Computed values

Task: estimate the DFT (r2SCAN) result for a neutral sulfur monovacancy (site 7 of 8) in rhombohedral NbWS4 [R3m, rhombohedral] (36-atom simulation cell).
Answer: N(E) within ~0.4 eV of EF 0.380 states/eV per atom

Task: estimate the DFT (r2SCAN) result for a thin (110)-oriented layer of MoRu3Si2 (≈8-Å-thick layer with the outermost Ru substituted by Pt, indices in the ordered crystal's lattice basis).
Answer: workfunction 4.72 eV

Q: What does SG4 give for the orthorhombic ZrRh8Sb2(001) surface [Immm, orthorhombic] (film thickness 12.1 Å)?
A: The theoretical VBM–CBM gap is 0.00 eV.

Task: estimate the DFT (r2SCAN) result for the orthorhombic UCdO4(010) surface [Cmmm, orthorhombic] (film thickness 14.1 Å).
Answer: surface energy per unit area 0.41 J m⁻²